* OH/H-terminated Si(100)-(2×1) (one of each per dimer, all OH on the same side of the dimer row), S atom (in a molecule with no bond to the surface; bonded to 3 O and C; accepting an H bond from O) of intact adsorbed MeSO3H, coverage 0.85 per nm²: r2SCAN+rVV10 (remark: the surface is metastable, as it has a lower form; at best metastable, as a reacted form is lower) shortest S–O bond length 1.44 angstrom, largest bonded S–O distance 1.54 angstrom, interatomic distance between bonded S and C atoms 1.76 angstrom, hydrogen-bond distance to the H of the donor O–H group 2.55 angstrom, Δz above the uppermost heavy atom of the adsorbate-free surface 1.9 angstrom